Q: What does r2SCAN+rVV10 give for Au5Ge2Te7 [C2]?
A: The ρ × λ (worst axis) is 60.7 ×10⁻¹⁶ Ω m².

Task: estimate the r2SCAN shifted to the HSE06 gap result for Cd3PtO2(BO3)2 [C2/m].
Answer: E_onset (direct absorption, α = 1/μm) 3.80 eV, calculated offset of the absorption onset above the band gap 0.42 eV, E_onset (direct absorption, α = 10/μm) 4.39 eV, optical absorption coefficient for vertical transitions at a wavelength of 589 nm 0.00 per μm and maximum theoretical PV efficiency for a 0.5-micrometer-thick absorber (direct absorption only) 0.5 %

Q: What does r²SCAN give for Sr2Pt3 [Immm]?
A: The avg. Bader charge (Sr) is 1.38 e and the avg. Bader charge (Pt) is -0.92 e.

Q: What does r2SCAN+rVV10 give for Cs2RbMg2Br7 [I4/mmm]?
A: The electron effective mass mn* (density of states) is 0.45 m_0, the 300 K effective density of conduction-band states NC is 7.7e+18 cm^-3, the spacing of the two lowest CBs is 0.85 eV, the effective mass of a hole (m*h) is 4.8 m_0, the valence band DOS mass is 14 m_0 and the effective density of states for holes at room temperature is 1.3e+21 cm^-3.

Task: estimate the r2SCAN+rVV10 result for SrYTe2 [R-3m].
Answer: unscreened Drude plasma frequency ħω_p 3.92 eV, smallest principal Drude plasma energy ħω_p 3.26 eV, ħω of the lowest plasmon 1.61 eV, energy width of the transparent range above the plasmon 0.00 eV, solar absorptance of an opaque sample 64 % and T_vis of a 10 nm film 83 %

Task: estimate the r²SCAN result for Pd7InSn2 [I4/mmm].
Answer: avg. Bader charge (Pd) -0.34 e, avg. Bader charge (In) 0.83 e and avg. Bader charge (Sn) 0.78 e

Task: estimate the r2SCAN+U+rVV10 result for V3OF11 [P1].
Answer: electric field gradient Vzz at O -4.26 ×10²¹ V/m², ηQ(O) 0.11, absolute value of eQV_zz/h at the oxygen nucleus 2.63 MHz and highest O NQR frequency 0.788 MHz

Q: What does r²SCAN give for TiV2Pt [Ama2] (remark: metallic, and in good metals electrons carry most of the heat)?
A: The B/G is 1.84, the longitudinal sound velocity is 5.74 km s⁻¹, the transverse wave speed cT is 3.22 km s⁻¹, the mean sound velocity vm is 3.59 km s⁻¹, the θD is 439 K and the minimum lattice contribution to the thermal conductivity is 1.1 W/(m·K).